Si(111) capped by a monolayer of Br, one on each topmost Si, etch step (*Si)2SiBr2 + HBr(g) → (*Si)SiBr3 + *SiH (HBr breaking the Si-Si back bond; once the site has reacted with 1 HBr), 1.15 nm² cell by rev-vdW-DF2//r2SCAN+rVV10 (remark: r2SCAN+rVV10 missed its lab check on barriers; a barrierless path may exist; a higher saddle may lie on the way; includes the strain of a crowded layer; other bonds change too; the saddle covers only a later part of the step) => activation energy from the adsorbed state 0.14 eV, relative energy of the transition state, with the separated reactants as zero -0.09 eV, largest cumulative energy rise between any state and a later one on the reaction pathway 0.14 eV
Ca and Si co-doped wurtzite AlN (25% and 25% of cation sites, respectively), stress-free, one quasi-random Al24Ca12Si12N48 cell by DFT (LDA) (remark: the same calculation in r2SCAN+rVV10 missed its lab check; functionals disagree widely) => kt² 6.8 %
tetragonal niobium nitride (Nb$_4$N$_3$) [#139], tungsten hopping between interstitial positions by PBEsol on r2SCAN geometries (remark: not checked against measurements; a lower path may be missing) => E$_m$ in the (001) plane 2.81 eV, migration barrier in all three dimensions 3.07 eV, E$_{sol}$ of W at the highest saddle point (μ_W = E$_{bulk}$) 10.67 eV
bare NiAl(110), surface Ni atom (bonded to 6 Al and 3 Ni, and to C of the adsorbate; level with the adsorbate-free surface's top heavy atom; one of 2 alike) beside reacted CF2 (split into CF (on Al and Ni) and F (on Al)), coverage 1.08 per nm² by r2SCAN on r2SCAN+rVV10 geometries (remark: other products may be lower) => ground-state Bader charge of Ni -1.14 e, Bader charge on Ni in the core-hole state, including the charge of the hole -0.54 e
the gas-phase dissociative ionization e⁻ + GeMe3(NH2) → GeMe3 + NH2⁺ + 2 e⁻ by r2SCAN-D4//ωB97X-D3(BJ) (remark: not checked against measurements) => E$_{th}$ (thermochemical, 0 K) 14.63 eV
gaseous MoCp(CO)(NO), name: carbonyl(cyclopentadienyl)(nitrosyl)molybdenum by r2SCAN-D4//ωB97X-D3(BJ) (remark: not checked against measurements) => VEA 1.23 eV, adiabatic electron affinity E$_{ea}$ 1.56 eV, negative-ion vertical detachment energy 1.98 eV
amorphous Al2O3 between Pt(111) electrodes, Al atom (bonded to 3 O at 1.74 to 1.78 Å and 1 Pt at 2.45 Å; 2.1 Å into the amorphous Al2O3 from the electrode's outer plane) in a stack by r2SCAN ΔSCF (remark: atoms' shifts narrowly missed their lab check; one small model of the interface; the shift's zero is unsure by a few tenths of an eV; the frozen core made Al's shifts 12% off in test molecules) => Al 2p binding energy shift relative to the average in amorphous Al$_2$O$_3$ at 3 to 5.5 Å from the metal -1.04 eV
dissociation of adsorbed CHCHCHCHCCHO into adsorbed CCHCHCHCCHO and H on Ir(211) by harmonic transition-state theory on rev-vdW-DF2 (remark: this method missed its lab check on barriers) => lg(k$_{fwd}$/s⁻¹) at 200 °C 4.0, lg(k$_{fwd}$/s⁻¹) at 300 °C 5.7, lg(k$_{fwd}$/s⁻¹) at 400 °C 6.9, log10 of the site-normalized backward rate constant in s⁻¹ at unit coverages, 300 °C 5.1
zinc-blende BP [F-43m], Na on B's site by DFT (r2SCAN) => local magnetic moment on the Na atom in charge state -1, within its PAW sphere 0.01 Bohr magnetons
polar Pca2_1 Hf$_{0.5}$Zr$_{0.5}$O$_2$(001) slab between the (110) faces of two molybdenum electrodes shorted together, 8 cation planes thick, ordered alloy, bcc Mo strained to fit the film, abrupt single-domain model, polarization counted from cubic fluorite, with 1/6 O removed for each outermost cation at its top interface, polarized toward the top interface, planes counted from the interface that the polarization points away from by r2SCAN+rVV10 (remark: not checked against measurements) => avg. cation Bader charge, cation plane no. 7 2.66 e, avg. cation Bader charge, cation plane no. 8 2.21 e
Ru(0001) (clean surface), surface Ru atom (bonded to 9 Ru, and to N of the adsorbate; level with the adsorbate-free surface's top heavy atom) beside intact adsorbed aniline, coverage 0.99 per nm² by PBEsol ΔSCF on r2SCAN+rVV10 geometries (remark: its lab check passed, but had no case like this) => Ru 3d5/2 BE (vs. E$_F$, one-point calibration to experiment) 279.87 eV, Ru 3d5/2 CLS relative to the substrate component -0.12 eV
gas-phase reaction Zn(C2H5)(acac) → ZnH(acac) + C2H4, acac: acetylacetonate by optB88-vdW//PBE0-D3(BJ) (remark: the same calculation in ωB97M-V missed its lab check on main-group barriers) => ΔH‡_298 (single step) 187.6 kJ mol⁻¹
an O vacancy near the interface of amorphous HfO2 on amorphous SiO2, 2.0 Å into the amorphous HfO2 from interface 1, total charge +1, reaction: H in the O vacancy → the vacancy + H on a nearby anion by hybrid DFT (HSE06) (remark: one path at one site in one model; the products have a lower arrangement; not checked against measurements) => reverse activation energy 0.41 eV, reaction energy, ΔE 2.45 eV
elementary step *HCHO → *CH$_2$ + *O on tetragonal-phase MoSi$_2$(110) with mixed Mo/Si termination by optB88-vdW//rev-vdW-DF2 (remark: not checked against measurements) => ΔE of reaction with adsorbates at infinite separation -0.85 eV
free-standing (001) slab of monoclinic (P21/c) Hf$_{0.5}$Zr$_{0.5}$O$_2$ with 6 cation layers, Hf and Zr in alternate planes, with 1 NH3 taken up on each face per 27 Å² cell by r2SCAN+rVV10 (remark: not checked against measurements) => surface energy γ (mean of both faces, relative to the crystal and free NH3 at 0 K) 1.0 J m⁻², E$_{form}$ from bulk monoclinic P21/c and free molecular NH$_3$ at 0 K 265.6 meV per cation, bulk energy of the parent phase with respect to monoclinic P21/c bulk 0.4 meV per cation, average adsorption energy E$_{ads}$ per NH$_3$ molecule, referenced to the clean slab (negative if favourable) -1.604 eV
reaction SnF$_2$⁺(g) → SnF⁺(g) + F(g) by ωB97M-V//ωB97X-D3(BJ) (remark: not checked against measurements) => energy of dissociation at 0 K 1.39 eV
Ge, substitutional zirconium (ZrGe), neutral, Zr relaxed off the site, 1e20 defects/cm³ by PBEsol (partly with r2SCAN force constants) + T-matrix and Boltzmann transport (remark: the same calculation in r2SCAN missed its lab check; from a small supercell, whose images affect the defect strongly; the host's gap nearly or wholly closes in this functional) => reduction in lattice thermal conductivity at 300 K 51 %, excess thermal resistivity at 300 K 21 m K/kW
free pair of neutral selenium and rhenium atoms, lowest electronic state found by scalar-relativistic r2SCAN => splitting between the two lowest-energy electron configurations found (R = 1.3 Å) 0.79 eV, splitting between the two lowest-energy electron configurations found (R = 1.5 Å) 0.84 eV, splitting between the two lowest-energy electron configurations found (R = 1.6 Å) 0.52 eV, splitting between the two lowest-energy electron configurations found (R = 1.8 Å) 0.05 eV, splitting between the two lowest-energy electron configurations found (R = 2 Å) 0.24 eV, splitting between the two lowest-energy electron configurations found (R = 2.2 Å) 0.59 eV
amorphous SiOCN with 11 at.% H (Si$_{40}$O$_{40}$N$_{18}$C$_{10}$H$_{14}$ model), reaction Si-O + NH3 → Si-NH2 + H-O of one molecule with one Si-O bond, at one 1.63 Å bond picked as typical, with the attacked Si bonded to 1 O, 2 N and 1 C, and the leaving O to 2 Si at an angle of 114° to the bond by r2SCAN+rVV10 (remark: this method missed its lab check on reaction energies; the glass is a bond-switching model) => energy of reaction from the separated gas molecule and glass, negative when energetically favored 1.70 eV
a-Al$_2$O$_3$ (7.2 OH/nm²), reaction O-[C4H12NSi]* + Hf(NMe2)4 → O-Hf(NMe2)3* + [C4H12NSi]NMe2 (Hf(NMe2)4 = tetrakis(dimethylamido)hafnium) at a full inhibitor layer of bis(dimethylamino)dimethylsilane (bound by SiMe2(NMe2)2 + H* → SiC4H12N* + C2H7N; 1.8 per nm²), 1.11 nm² cell by rev-vdW-DF2//r2SCAN+rVV10 (remark: not checked against measurements; one patch of a glass that a learned potential made; the slab has a lower form) => reaction energy with the products still adsorbed, referenced to the separated reactants 1.01 eV, reaction energy to the fully separated products, referenced to the separated reactants -0.31 eV
4H-SiC(0001) with all surface Si atoms passivated by one OH each, etch step (*C)3Si(OH) + H2O(g) + H2O(g) → (*C)2Si(OH)2 + *CH + H2O(g) (H2O breaking the Si-C back bond, with a second H2O as the proton's relay), 0.98 nm² cell by RPBE//r2SCAN+rVV10 (remark: r2SCAN+rVV10 missed its lab check on barriers; a higher saddle may lie on the way; on the hexagonally stacked one of this polytype's two terraces; the saddle covers only a later part of the step; the saddle covers only part of the step) => reverse barrier from the adsorbed products 2.51 eV
5-layer stack of GaS in AbbA BccB CaaC AbbA BccB stacking, sites lettered from the bottom, anions in capitals by DFT (LDA) (remark: not checked against measurements) => interlayer distance between the facing atomic planes of layers 1 and 2 from the bottom 3.023 Å, interlayer distance between the facing atomic planes of layers 2 and 3 from the bottom 3.017 Å, interlayer distance between the facing atomic planes of layers 3 and 4 from the bottom 3.017 Å, interlayer distance between the facing atomic planes of layers 4 and 5 from the bottom 3.023 Å
amorphous In-Zn oxide (In:Zn = 5:1), In atom (with a share of the trapped electrons; neighbours O at 2.15, 2.17, 2.24, 2.24 and 2.62 Å; nearest metal In at 2.76 Å; 2.96 Å from the defect) at interstitial H (charge -1; as a hydroxyl; nearest metals In at 2.5 Å, In at 2.6 Å, In at 2.6 Å, In at 2.7 Å and In at 3.0 Å) by DFT (r2SCAN) (remark: a learned potential made the glass; it may ionize in a larger cell; metals trap two of the electrons, and in HSE06 such forms are almost never as stable as charge +1; includes a lasting rearrangement of the glass) => change in s-orbital occupation in the atomic sphere relative to the same atom in the defect-free structure 0.08
an extra Ru atom in amorphous Nb2O5, mean over cells' lowest sites by PBEsol on r2SCAN geometries (remark: not checked against measurements; a learned potential made the glass; charge or spin leaves the guest in some cells) => (2+/+) thermodynamic transition level above the valence band edge 2.05 eV